First-principles data

## Au5Ag4 [I4/mmm], (100) surface, 4.3 Å film
HSE06 results
computed energy band gap: 0.00 eV

## CoAlF6 [#148], Hg_Al center, sublattice concentration 1/4
r2SCAN results
c: 13.45 Å
average nearest-neighbor distance at the 6-coordinate dopant site: 2.207 Å
ΔV/V (per-atom volumes): 3.871 %